First-principles data

TaAl in P63/mmc, (10-10) surface, 12.6 Å film by HISS (remark: doubtful: it includes the strain energy of another functional's geometry) -> surface energy σ 2.3 J/m^2
Ni<sub>8</sub>Hf in #139, (1 1 0) surface plane, film thickness 10.7 Å by PET-OMat-S (machine-learned potential) -> surface energy σ 2.3 J/m^2
Ga<sub>5</sub>N<sub>2</sub>P<sub>3</sub> in #44, (1 0 0) surface plane, film thickness 3.6 Å by MACE-MPA-0 (machine-learned potential) -> surface energy σ 0.5 J/m^2
Ta5Ru6Ni in Immm, (001) surface, 6.4 Å film by SevenNet-l3i5 (machine-learned potential) -> surface energy σ 2.0 J/m^2
L12 TaCo3 in Pm-3m, (311) surface, 6.5 Å film by EAM (force field) -> surface energy σ 2.4 J/m^2
Ni<sub>5</sub>Fe<sub>4</sub>Mn in #83, (1 1 0) surface plane, film thickness 11.7 Å by MACE-MPA-0 (machine-learned potential) -> surface energy σ 2.9 J/m^2
MoTa in #12, (1 0 0) surface plane, film thickness 15.9 Å by r2SCAN -> surface energy σ 3.1 J/m^2
Pb2CdS3 in Immm, (001) surface, 18.2 Å film by r2SCAN -> surface energy σ 0.4 J/m^2
FeYGe<sub>2</sub> in #166, (11-20) surface plane, film thickness 6.0 Å by HSE06 (remark: not the ground state; doubtful: it includes the strain energy of another functional's geometry) -> surface energy σ 0.9 J/m^2
Zn<sub>3</sub>CdMgTe<sub>5</sub> in #8, (0 1 0) surface plane, film thickness 4.4 Å by PBEsol -> surface energy σ 0.3 J/m^2
NbCaO<sub>3</sub> in #161, (11-20) surface plane, film thickness 8.3 Å by BEEF-vdW (remark: doubtful: it includes the strain energy of another functional's geometry) -> surface energy σ 1.2 J/m^2
Cr<sub>2</sub>W<sub>6</sub>V<sub>3</sub> in #12, (1 1 0) surface plane, film thickness 8.5 Å by r2SCAN -> surface energy σ 3.5 J/m^2